AsSbSeTe2 [Cm] | PBE+D3(BJ) | formation energy: -0.1 eV per atom
GeZrO₄ [Cmmm] | DFT-LDA | formation energy: -2.8 eV per atom
SnGe4Pb [P21] | SCAN (remark: doubtful: it includes the strain energy of another functional's geometry) | formation energy: 0.1 eV per atom
Ni₂InBi [Immm] | MACE-MPA-0 (machine-learned potential) | formation energy: 0.1 eV per atom